According to GGA-PBEsol, Mn$_2$SSe [P$\bar{6}$m2, no. 187] (under 4 GPa) has a magnetic moment of 1.0 μB per atom. At the GGA-PBEsol level, Cs$_2$VCl$_3$Br$_3$ [R3m, no. 160] (under 3 GPa) shows a magnetic moment of 0.1 μB per atom. At the r²SCAN level, La2CoIrO6 [P21/c] shows a magnetic moment of 0.4 μB per atom. According to GGA-PBEsol, TiFeO4 [C222] has a magnetic moment of 0.0 μB per atom. At the DFT-LDA level, Fe$_2$Co$_3$Pt$_3$ [P4mm, no. 99] (+1% [100] uniaxial strain, lateral dimensions fixed) shows a magnetic moment of 1.4 μB per atom. At the GGA-PBEsol level, Li$_3$Co$_2$ZnO$_6$ [C2/m, no. 12] shows a magnetic moment of 0.1 μB per atom. At the RPBE level, a sheet of VNBr (cell parameters taken from NbNBr) shows a magnetic moment of 0.3 μB per atom. According to HSE, MnFeV$_2$O$_7$ [C2, no. 5] has a magnetic moment of 0.8 μB per atom. According to r²SCAN, Gd$_3$CeO$_4$ [Amm2, no. 38] has a magnetic moment of 3.2 μB per atom. At the rev-vdW-DF2 level, MoVSeTe$_3$ [P3m1, no. 156] shows a magnetic moment of 0.1 μB per atom. According to GGA-PBEsol, K2NiF4-type K$_2$MnF$_4$ (+0.5% biaxial strain parallel to (001)) has a magnetic moment of 0.0 μB per atom. At the PBE+D3(BJ) level, TiReS$_2$Te$_2$ [P$\bar{6}$m2, no. 187] shows a magnetic moment of 0.1 μB per atom.